Computed values

Crystal; Case; Method; Remark; Result
amorphous WO3 surface bearing 4.1 OH groups per square nanometer, a model of the native oxide on W metal; "reaction C2H5O* → C2H4O + H* at a full inhibitor layer of ethanol (bound by EtOH + OH* → C2H5O* + H2O; 3.4 per nm²), surface cell area 1.46 nm²"; r2SCAN+rVV10; "may be too low, as electrons probably enter the slab's coarsely sampled conduction band; one patch of a glass that a learned potential made"; "d_TS(C–H) of the bond cleaved in the reaction 1.50 Å; lower bound on ν_imag of the transition state 1545 cm⁻¹"
TiO2(001) (anatase, hydroxylated, terminal OH at 4.7 nm⁻²); "N atom (in C6H19N2Si, which has no bond to the surface; bonded to H, 2 C and Si; donating an H bond to O) of reacted SiMe2(NMe2)2 (turned into C6H19N2Si (with H from the slab, with no bond to the surface)), 0.78 nm⁻² coverage"; r2SCAN+rVV10; "the real surface's full reconstruction is left out; other products may be lower"; "bond distance R(N–H) 1.08 Å; bond distance R(N–C) 1.49 Å; bond distance R(N–Si) 1.86 Å; length of the hydrogen bond donated to oxygen, measured between H and the acceptor 1.52 Å; vertical distance above the highest heavy atom of the adsorbate-free surface 2.1 Å"
a free-standing (001) film of 6 cation layers cut from polar orthorhombic (Pca21) ZrO2; polar axis c, with 1 × (O replaced by N on the positive face and O replaced by F on the negative face) per 27 Å² cell; one-shot HSE06 on r2SCAN+rVV10 orbitals and geometries; "not checked against measurements; rough, as the bare film leaves this phase"; energy change from the bare film (per pair of charges put on the faces, taking up HF and NH3 and giving off H2O, negative if favorable) 1.895 eV
oxygen vacancy near the a-Al2O3/a-InGa3Zn2O8 interface; 1.9 Å into the amorphous Al2O3 from interface 2, total charge +1, reaction: H in the O vacancy → the vacancy + H on a nearby anion; r2SCAN; "one path at one site in one model; not checked against measurements"; "activation energy of the forward reaction 2.69 eV; energy of the transition state relative to the final state 0.66 eV; reaction energy 2.03 eV"
CH2COH/Ni(111) adsorption system; -; optB88-vdW//rev-vdW-DF2; the same calculation in rev-vdW-DF2 missed its lab check; ΔE_form with CH4, H2O and H2 gases as the energy reference 2.37 eV
monoclinic HfO2; N_{O} defect, 3-fold Hf-coordinated O site, mean distance 2.08 Å, total magnetic moment 1 μB for q = +4 and 0 μB for q = +3, metastable configuration for q = +3; HISS; "it has rearranged away from the named sites; one charge is never the lowest (negative U); such values missed their lab check"; "relaxation energy in charge state +4, from the equilibrium geometry of charge state +3 1.94 eV; Huang–Rhys factor on the q = +4 potential energy surface, starting from the q = +3 structure 57; effective vibrational energy ħΩ of the charge +4 state along the +4/+3 configuration coordinate 31 meV; relaxation energy in charge state +3, from the equilibrium geometry of charge state +4 1.88 eV; Huang–Rhys factor on the q = +3 potential energy surface, starting from the q = +4 structure 40; effective vibrational energy ħΩ of the charge +3 state along the +4/+3 configuration coordinate 43 meV"
wurtzite-structure AlN with 12.5% of its cation sites occupied by B; relaxed lattice parameters and positions (zero stress), one Al42B6N48 SQS, no configurational averaging; LDA; -; piezoelectrically stiffened longitudinal sound velocity along the c axis 11.18 km/s
wurtzite Zn0.67Mg0.33O with aluminum substituted on 4.17% of cation sites and a compensating cation-vacancy concentration of 2.08% of cation sites; stress-free, Zn29Mg16Al2O48 SQS supercell, one configuration, monodomain; r2SCAN+rVV10; this method missed its lab check; "piezo coefficient d33 16.5 pm/V; piezo coefficient d31 -7.4 pm/V; piezo coefficient d15 -11.1 pm/V; film piezoelectric modulus d33,f under substrate clamping, along c 8.19 pm/V"
amorphous InGaZnO4 (a-InGaZnO4); "Ga atom (with a share of the trapped electrons; neighbours O at 1.88, 1.88, 1.90, 2.07 and 2.09 Å; nearest metal In at 2.93 Å; 2.24 Å from the defect) at an O vacancy (charge 0; the missing O was bonded to 3 In and 1 Ga; nearest metals In at 1.7 Å, In at 2.2 Å, Ga at 2.2 Å, In at 2.3 Å and Ga at 3.5 Å)"; r2SCAN ΔSCF; "not checked against measurements; a learned potential made the glass; it may ionize in a larger cell"; Ga 2p core-level binding energy shift relative to the Ga average in the defect-free film -0.34 eV
reaction NbH(Cp)* → Nb(Cp)* + H* on Si-terminated NbSi2(10-12); -; harmonic transition-state theory on r2SCAN+rVV10//rev-vdW-DF2; the same calculation in rev-vdW-DF2 missed its lab check on barriers; "lg(k_fwd/s⁻¹) at 200 °C 7.6; lg(k_fwd/s⁻¹) at 300 °C 8.6; lg(k_fwd/s⁻¹) at 400 °C 9.3; log10 of the reverse rate coefficient in s⁻¹ per surface site at 300 °C, for unit coverages of the reacting species 7.3"
Si(100)-(2×1), with one Cl on each dimer atom; "F atom (in F4Hf; bonded to Hf; one of 3 alike) of reacted HfF4 (turned into ClF4Hf (with Cl from the slab, on Si)), coverage 0.85 per nm²"; r2SCAN ΔSCF on r2SCAN+rVV10 geometries; "not checked against measurements; other products may be lower"; "F 1s core-level shift (CLS) from the line of F bound to Hf in gas-phase HfF4 -2.33 eV; F 1s binding-energy shift excluding final-state relaxation, relative to F bound to Hf in gaseous HfF4 -0.59 eV; final-state contribution to the F 1s core-level shift relative to F bonded to Hf in gas-phase HfF4 -1.74 eV"
tetragonal (P42/nmc) HfO2 with Sm on 18.8% of the cation sites and compensating vacancies on 4.69% of the O sites; stress-free, one quasi-random Hf26Sm6O61 cell; r2SCAN; "the same calculation in r2SCAN+rVV10 missed its lab check; the polar phase is strongly distorted; the tetragonal cell is distorted, and is tetragonal only on average; nearer to cubic than to tetragonal"; total energy difference with respect to the polar Pca2_1 polymorph -66.0 meV per formula unit